Simulation summary

Crystal & System & Functional & Remark & net Nb growth per cycle at 300 °C [atoms/nm²] & net Si growth per cycle at 300 °C [atoms/nm²] \\
\hline
thermal ALD of NbSi2 on Si-terminated NbSi2(10-12) from NbH3Cp2, then Si2Cl6, then H2 & doses: 10 Pa for 2 s then 100 Pa for 10 s then 100 Pa for 10 s, with 5 s purges & a mean-field microkinetic model on r2SCAN+rVV10//rev-vdW-DF2 (worse than guessing on published processes) & this model missed its lab check; the model has no sink for the precursor's carbon, so any that stays limits growth; saturation is unsure, as dense layers rebuild the surface; no growth of NbSi2, with solid SiC favoured; that may be false, as this functional puts deposition too far uphill & 0.00 & 0.00 \\